DFT results

ZrO$_{2}$ (polar orthorhombic, No. 29) doped with Ge and Ti on 3.12% and 3.12% of the cation sites respectively (relaxed lattice parameters and positions (zero stress), one Zr$_{30}$GeTiO$_{64}$ SQS, no configurational averaging) was studied in r2SCAN+rVV10, where its mean anion polar displacement (fluorite reference) equals 0.254 Å.
Within r2SCAN+rVV10, Ce-substituted Pca2₁ ZrO$_{2}$, 12.5% of cation sites ((001)-oriented film at -2% biaxial strain, single Zr$_{28}$Ce$_{4}$O$_{64}$ special quasirandom structure) is found to have a mean anion polar displacement (fluorite reference) of 0.274 Å.
polar orthorhombic (Pca21) Hf$_{0.5}$Zr$_{0.5}$O$_{2}$ with Sr on 3.12% of the cation sites and compensating vacancies on 1.56% of the O sites ((111)-oriented film at -2% biaxial strain, single Zr$_{16}$Hf$_{15}$SrO$_{63}$ special quasirandom structure) was studied in r2SCAN+rVV10, where its mean anion polar displacement (fluorite reference) equals 0.293 Å.